DFT results

V(Rh)⁰ in RhZnYGe2 (I-4m2, no. 119) (25-atom supercell) was studied in r²SCAN, where its DOS within ~0.4 eV of E_F equals 0.355 states/eV per atom.

Rh4CoCr2V (I4/mmm, no. 139) was studied in r²SCAN (remark: doubtful), where its DOS within ~0.4 eV of E_F equals 1.111 states/eV per atom, its electron spin polarization in an energy window around E_F equals 14.25 % and its highest spin magnetic moment among all atomic sites equals 2.326 μB.